First-principles data

Compound & Space group & Method & Result \\
\hline
AuTeBr8 & P-1 & r²SCAN+rVV10 & bulk over shear modulus 2.21; longitudinal sound speed 2.02 km/s; transverse sound speed 1.07 km/s; mean sound speed 1.20 km/s; Debye temperature 112 K; minimum lattice thermal conductivity 0.23 W/(m K) \\
monoclinic O$_{6}$PSrV & P2$_{1}$/c & DFT-r2SCAN & quadrupole coupling size (V) 8.94 MHz; highest NQR line (V) 1.86 MHz; field gradient Vzz (P) -2.67 ×10²¹ V/m²; field gradient's asymmetry (P) 0.88 \\